Computed values

Hg2Zn2S3Te [R3m] / DFT-r2SCAN / volumetric mass density: 6.263 g/cm^3 / mean nearest-neighbor separation: 2.475 Å / unit-cell edge length a: 4.133 Å / c lattice constant: 40.64 Å / mean first-shell distance ⟨R⟩ for the Zn site: 2.495 Å
MgSiN2 [P-6m2] / r2SCAN+D3(BJ) / volumetric mass density: 2.615 g/cm^3 / mean nearest-neighbor separation: 1.848 Å / unit-cell edge length a: 3.201 Å / c lattice constant: 5.754 Å / mean distance between the magnesium site and the 3 closest atoms: 1.848 Å; vs measured: MgSiN2 (Pna21): density 3140 kg/m³, or 3.14 g/cm³ (ceramic, 300 K)
SnBa2GeO6 [P4/mmm] / DFT-r2SCAN / volumetric mass density: 7.132 g/cm^3 / mean nearest-neighbor separation: 2.128 Å / unit-cell edge length a: 4.046 Å / c lattice constant: 7.995 Å / mean distance between the germanium site and the 6 closest atoms: 1.972 Å
ZrPbO3 [P4mm] / DFT-r2SCAN / volumetric mass density: 7.856 g/cm^3 / mean nearest-neighbor separation: 2.140 Å / unit-cell edge length a: 4.138 Å / c lattice constant: 4.277 Å / mean distance between the zirconium site and the 6 closest atoms: 2.110 Å; vs measured: ZrPbO3 (Pbam): density 8.3 g/cm³